Calculated properties

Within r²SCAN+rVV10//rev-vdW-DF2, HF* dissociation into F* and H* on O-covered Ru(0001) (9.8 O atoms nm⁻²) (lateral cell area: 1.02 nm²) (remark: not checked against measurements) is found to have a reaction energy (each species adsorbed separately) of 0.21 eV.